Crystal  Space group  Case  Method  Result  lab value
orthorhombic LaIrZn  #62  -  r2SCAN  formation energy from the elements -0.68 eV/atom  -
LiAlS2  P1  no spin  r2SCAN  formation energy from the elements -1.45 eV/atom  -
cubic Pd<sub>3</sub>Ga<sub>4</sub>  #229  -  r2SCAN  formation energy from the elements -0.45 eV/atom  -
YTaON2  Cc  -  r2SCAN  average volume per atom 12.7 Å³/atom  -
NaAs4O6I  P6/mmm  -  HSE06  calculated min. direct gap 4.09 eV  -
Ni31Si12  P321  -  r2SCAN  formation energy from the elements -0.47 eV/atom  formation enthalpy -1850 kJ/mol
Ba2CaPd2  P4/mbm  (110) surface  r2SCAN  surface energy σ 0.53 J/m^2  -
hexagonal Tm<sub>3</sub>Cu<sub>3</sub>In<sub>3</sub>N  #174  -  r2SCAN  volumetric mass density 9.31 g/cm3; density of states at the Fermi energy 0.435 per eV per atom  -